{"compound": "amorphous Ga-Zn oxide (Ga:Zn = 1:5)", "system": "Ga atom (neighbours O at 1.83, 1.83, 1.89 and 1.90 Å; nearest metal Ga at 3.15 Å; 4.43 Å from the defect) at an O vacancy holding one H (charge 0; as H on metal; the missing O was bonded to 2 Ga and 1 Zn; nearest metals Ga at 1.8 Å, Ga at 1.8 Å, Zn at 1.9 Å, Zn at 3.3 Å and Zn at 3.4 Å)", "method": "HSE06 on r2SCAN geometries", "remark": "not checked against measurements; a learned potential made the glass; it may ionize in a larger cell; this method's Ga and In couplings were 30 to 70% too small in two measured radicals; the isotropic part lacks core polarization; this form is never the stable one in HSE06", "⁶⁹Ga Fermi-contact hyperfine constant [MHz]": 42.8, "⁶⁹Ga hyperfine tensor principal component with the smallest absolute value [MHz]": 41.3, "intermediate-magnitude ⁶⁹Ga A-tensor principal component [MHz]": 41.7, "gallium-69 principal hyperfine parameter A of largest magnitude [MHz]": 45.4}
{"compound": "amorphous Ga-Zn-O with Ga:Zn = 5:1", "system": "Ga atom (neighbours O at 1.86, 1.90, 1.99, 2.11, 2.22 and 2.22 Å; nearest metal Ga at 2.89 Å; 5.14 Å from the defect) at an O vacancy holding one H (charge 0; as H on metal; the missing O was bonded to 3 Ga; nearest metals Ga at 2.0 Å, Ga at 2.0 Å, Ga at 2.1 Å, Ga at 3.2 Å and Ga at 3.4 Å)", "method": "DFT-r2SCAN", "remark": "not checked against measurements; a learned potential made the glass; it may ionize in a larger cell; this method's Ga and In couplings were 30 to 70% too small in two measured radicals; the isotropic part lacks core polarization; this form is never the stable one in HSE06", "⁶⁹Ga Fermi-contact hyperfine constant [MHz]": 205, "⁶⁹Ga hyperfine tensor principal component with the smallest absolute value [MHz]": 201, "intermediate-magnitude ⁶⁹Ga A-tensor principal component [MHz]": 201, "gallium-69 principal hyperfine parameter A of largest magnitude [MHz]": 212}
{"compound": "amorphous In-Ga-O with In:Ga = 2:1", "system": "Ga atom (neighbours O at 1.83, 1.85 and 1.87 Å; nearest metal In at 3.09 Å; 1.83 Å from the defect) with the most spin in its sphere at an O vacancy (charge +1; the missing O was bonded to 2 In and 1 Ga; nearest metals Ga at 1.8 Å, In at 2.1 Å, In at 2.3 Å, In at 3.2 Å and Ga at 3.3 Å)", "method": "HSE06 on r2SCAN geometries", "remark": "not checked against measurements; a learned potential made the glass; the structure isn't a minimum in HSE06; it may ionize in a larger cell; this method's Ga and In couplings were 30 to 70% too small in two measured radicals; the isotropic part lacks core polarization; this form is never the stable one in HSE06", "⁶⁹Ga Fermi-contact hyperfine constant [MHz]": 1537, "⁶⁹Ga hyperfine tensor principal component with the smallest absolute value [MHz]": 1492, "intermediate-magnitude ⁶⁹Ga A-tensor principal component [MHz]": 1495, "gallium-69 principal hyperfine parameter A of largest magnitude [MHz]": 1624}
{"compound": "amorphous InGaZnO4 of low density (4.75 g/cm³)", "system": "metal with the most spin at an O vacancy holding one H (charge 0; with one electron trapped on metals)", "method": "HSE06 on r2SCAN geometries", "remark": "not checked against measurements; a learned potential made the glass; this method's Ga and In couplings were 30 to 70% too small in two measured radicals; the isotropic part lacks core polarization; such forms are almost never the stable ones; most sites may ionize in a larger cell", "mean isotropic ⁶⁹Ga hyperfine coupling constant over 5 sites where that is Ga [MHz]": 2637, "lowest isotropic ⁶⁹Ga hyperfine coupling constant among 5 sites where that is Ga [MHz]": 1786, "highest isotropic hyperfine constant a_iso for ⁶⁹Ga of 5 sites where that is Ga [MHz]": 4413, "1σ of the isotropic ⁶⁹Ga HFC over 5 sites where that metal is Ga [MHz]": 1057}
{"compound": "a-InGaZnO (In:Ga:Zn = 1:2:1)", "system": "Ga atom (neighbours O at 1.80, 1.85 and 1.86 Å; nearest metal Zn at 2.81 Å; 1.59 Å from the defect) with the most spin in its sphere at an O vacancy with one H 2.0 Å away (charge 0; as H on metal; the missing O was bonded to 2 Ga and 1 Zn; the metals nearest to the vacant site are Ga at 1.6 Å, Zn at 2.1 Å, Ga at 2.3 Å, Ga at 3.1 Å and Zn at 3.1 Å)", "method": "LAK on r2SCAN geometries", "remark": "not checked against measurements; a learned potential made the glass; the isotropic part lacks core polarization; this form is never the stable one in HSE06", "⁶⁹Ga Fermi-contact hyperfine constant [MHz]": 1490, "⁶⁹Ga hyperfine tensor principal component with the smallest absolute value [MHz]": 1413, "intermediate-magnitude ⁶⁹Ga A-tensor principal component [MHz]": 1416, "gallium-69 principal hyperfine parameter A of largest magnitude [MHz]": 1642}
{"compound": "amorphous In-Ga oxide (In:Ga = 1:2)", "system": "Ga atom (neighbours O at 1.86, 1.91, 1.93 and 1.97 Å; nearest metal In at 3.08 Å; 2.0 Å from the defect) at an O vacancy (charge +1; the missing O was bonded to 1 In and 2 Ga; nearest metals Ga at 2.0 Å, In at 2.0 Å, Ga at 2.5 Å, Ga at 3.0 Å and Ga at 3.4 Å)", "method": "DFT-r2SCAN", "remark": "not checked against measurements; a learned potential made the glass; this method's Ga and In couplings were 30 to 70% too small in two measured radicals; the isotropic part lacks core polarization; this form is never the stable one in HSE06", "⁶⁹Ga Fermi-contact hyperfine constant [MHz]": 283, "⁶⁹Ga hyperfine tensor principal component with the smallest absolute value [MHz]": 268, "intermediate-magnitude ⁶⁹Ga A-tensor principal component [MHz]": 270, "gallium-69 principal hyperfine parameter A of largest magnitude [MHz]": 311}
{"compound": "amorphous Ga-Zn-O with Ga:Zn = 1:2", "system": "Ga atom (neighbours O at 1.81, 1.82, 1.89 and 1.94 Å; nearest metal Zn at 2.86 Å; 3.39 Å from the defect) at an O vacancy holding one H (charge 0; as H on metal; the missing O was bonded to 2 Ga and 1 Zn; nearest metals Zn at 1.6 Å, Ga at 2.0 Å, Ga at 2.6 Å, Ga at 3.2 Å and Zn at 3.2 Å)", "method": "DFT-r2SCAN", "remark": "not checked against measurements; a learned potential made the glass; it may ionize in a larger cell; this method's Ga and In couplings were 30 to 70% too small in two measured radicals; the isotropic part lacks core polarization; this form is never the stable one in HSE06", "⁶⁹Ga Fermi-contact hyperfine constant [MHz]": 69.5, "⁶⁹Ga hyperfine tensor principal component with the smallest absolute value [MHz]": 66.7, "intermediate-magnitude ⁶⁹Ga A-tensor principal component [MHz]": 67.2, "gallium-69 principal hyperfine parameter A of largest magnitude [MHz]": 74.7}